{"compound": "a-SiO2 (4.1 OH/nm²)", "system": "tricarbonyl(trimethylenemethane)ruthenium adsorbed on a full inhibitor layer of CF3COOH (bound by CF3COOH + OH* → C2O2F3* + H2O; 3.4 per nm²), less one molecule per cell,, 1.45 nm² cell", "method": "r2SCAN+rVV10", "remark": "one patch of a glass that a learned potential made; the slab has a lower form", "shortest distance from the molecule's O to an inhibitor's C [Å]": 2.82, "height of the precursor's Ru above the undisturbed layer's top heavy atom [Å]": -0.1, "net Bader charge of the adsorbed molecule [e]": 0.02}